Computed values

When Co2Pt3 (I4/mmm, tetragonal) is calculated with DFT-r2SCAN, the volume is 13.8 Å³ per atom. We ran r²SCAN+rVV10 on RbK2Sc9Te12 (P-31m, trigonal) and found that its volume is 29.1 Å³ per atom. When Ti2In2N (R-3m, rhombohedral) is calculated with DFT-r2SCAN, the volume is 16.4 Å³ per atom. When MgHfO3 (R3c, rhombohedral) is calculated with DFT-r2SCAN, the volume is 11.4 Å³ per atom.